PBEsol+D3(BJ) run on InSnP (F-43m) finished: elastic stiffness constant C11 = 41.98 GPa, elastic stiffness constant C12 = 59.50 GPa, elastic stiffness constant C44 = -44.28 GPa
vdW-DF-cx run on NaRbSe (P4/nmm) finished: elastic stiffness constant C11 = 25.15 GPa, elastic stiffness constant C12 = 6.22 GPa, elastic stiffness constant C13 = 10.73 GPa, elastic stiffness constant C33 = 54.91 GPa, elastic stiffness constant C44 = -45.46 GPa